DFT results

At the HSE06+D3(BJ) level, SbP (P-1) shows a density of electronic states g(E) within roughly 0.4 eV on either side of the Fermi level of 0.163 states/eV per atom.
According to r2SCAN meta-GGA, V₄GaSi (P4/mmm, tetragonal) has a density of electronic states g(E) within roughly 0.4 eV on either side of the Fermi level of 0.731 states/eV per atom.
According to DFT (PBEsol), In₈GaSi (P1, triclinic) has a density of electronic states g(E) within roughly 0.4 eV on either side of the Fermi level of 0.439 states/eV per atom.
At the PBEsol+SOC level, ordered Ta₀.₈₇₅Nb₀.₁₂₅ (I4/mmm, tetragonal) shows a density of electronic states g(E) within roughly 0.4 eV on either side of the Fermi level of 1.406 states/eV per atom.
According to vdW-DF-C09, BaTa₄O₆ (P4/mmm, tetragonal) has a density of electronic states g(E) within roughly 0.4 eV on either side of the Fermi level of 0.210 states/eV per atom.
According to r2SCAN meta-GGA, YZn₂O₆ (P-31m, trigonal) has a density of electronic states g(E) within roughly 0.4 eV on either side of the Fermi level of 1.115 states/eV per atom.
At the DFT-LDA level, In substituting for Tl in Li5Tl2 (R-3m) (1 in 8) shows a density of electronic states g(E) within roughly 0.4 eV on either side of the Fermi level of 0.355 states/eV per atom.
When MnPd (CuAuI type, P4/mmm) is measured, the ordered moment is 4.4 μB (for Mn, 298 K, neutron diffraction). According to DFT (PBEsol), L10 MnPd (P4/mmm, tetragonal) has a density of electronic states g(E) within roughly 0.4 eV on either side of the Fermi level of 0.540 states/eV per atom and a highest spin magnetic moment among all atomic sites of 3.701 μ_B.
At the r2SCAN+rVV10 level, Nb₁₀Sn₇ (P-31m, trigonal) shows a density of electronic states g(E) within roughly 0.4 eV on either side of the Fermi level of 0.597 states/eV per atom.
At the DFT-LDA level, ordered TiPdAuIn₀.₅Al₀.₅ (P-4m2, tetragonal) shows a density of electronic states g(E) within roughly 0.4 eV on either side of the Fermi level of 0.631 states/eV per atom.
At the GAM level, Ta₄IrPdNi₂Si₈ (Cm, monoclinic) shows a density of electronic states g(E) within roughly 0.4 eV on either side of the Fermi level of 0.433 states/eV per atom.
At the r2SCAN meta-GGA level, phosphorus replacing oxygen (P_O) (next to 2 Ti and 1 V) in WTi₂VO₈ (Cmmm, orthorhombic) (1 in 16) (remark: not the ground state) shows a density of electronic states g(E) within roughly 0.4 eV on either side of the Fermi level of 0.293 states/eV per atom, a near-EF spin polarization of 53.96 %, a net spin magnetization integrated over the cell of 5 μ_B and a highest spin magnetic moment among all atomic sites of 2.103 μ_B.
At the r2SCAN+rVV10 level, TaFe₂Sn (Fm-3m, cubic) (remark: not the ground state) shows a density of electronic states g(E) within roughly 0.4 eV on either side of the Fermi level of 0.902 states/eV per atom, a near-EF spin polarization of -58.62 % and a highest spin magnetic moment among all atomic sites of 2.074 μ_B.
According to HSE06 hybrid DFT, a neutral silver-on-tin antisite (AgSn) (site 2 of 3) in AgSn₅ (Fmmm, orthorhombic) (24-atom cell) has a density of electronic states g(E) within roughly 0.4 eV on either side of the Fermi level of 0.399 states/eV per atom.
According to TM, the neutral rhodium vacancy (VRh) in RhPt₂ (I4/mmm, tetragonal) (27-atom cell) has a density of electronic states g(E) within roughly 0.4 eV on either side of the Fermi level of 1.484 states/eV per atom.
According to MS-PBEl, CrRh2Pt3 (Cm) has a density of electronic states g(E) within roughly 0.4 eV on either side of the Fermi level of 1.179 states/eV per atom, a near-EF spin polarization of 24.26 % and a highest spin magnetic moment among all atomic sites of 2.429 μ_B.
At the r2SCAN meta-GGA level, Co₂Ni₂Cu (P-3m1, trigonal) shows a density of electronic states g(E) within roughly 0.4 eV on either side of the Fermi level of 0.731 states/eV per atom, a near-EF spin polarization of -60.66 % and a highest spin magnetic moment among all atomic sites of 1.839 μ_B.
At the r2SCAN+D3(BJ)-ATM+SOC level, a neutral Ca vacancy in Ca3Sn (P63/m) (24-atom cell) shows a density of electronic states g(E) within roughly 0.4 eV on either side of the Fermi level of 0.329 states/eV per atom.
According to N12, Sb substituting for Co in L10 CoPt (P4/mmm) (1 in 16) has a density of electronic states g(E) within roughly 0.4 eV on either side of the Fermi level of 1.210 states/eV per atom, a near-EF spin polarization of -61.16 % and a highest spin magnetic moment among all atomic sites of 1.803 μ_B.
At the DFT (PBEsol) level, Cd substituting for Cu (site 1 of 2) in Ti8MnCu3 (P4/mmm) (1 in 12) shows a density of electronic states g(E) within roughly 0.4 eV on either side of the Fermi level of 1.014 states/eV per atom.
According to r2SCAN meta-GGA, the neutral platinum self-interstitial (Ptᵢ) in Ti₃Pt₄Si₄ (C2/m, monoclinic) (33-atom cell) has a density of electronic states g(E) within roughly 0.4 eV on either side of the Fermi level of 0.541 states/eV per atom.
At the HSE06+D3(BJ) level, antimony replacing selenium (SbSe) in 2H-tantalum(IV) selenide (P6₃/mmc, hexagonal) (6.25% Sb) (remark: doubtful: the cell isn't fully relaxed) shows a density of electronic states g(E) within roughly 0.4 eV on either side of the Fermi level of 0.473 states/eV per atom.
According to DFT (PBEsol), indium replacing silicon (InSi) in Mo₆GaSi (Pm-3, cubic) (1 in 4) has a density of electronic states g(E) within roughly 0.4 eV on either side of the Fermi level of 0.477 states/eV per atom.
At the N12 level, the neutral fluorine self-interstitial (Fᵢ) in Rb₂TcF₆ (P-3m1, trigonal) (27-atom cell) (remark: doubtful: the average over energy may be far from the value at the Fermi level itself, and can even change the other way) shows a density of electronic states g(E) within roughly 0.4 eV on either side of the Fermi level of 0.796 states/eV per atom.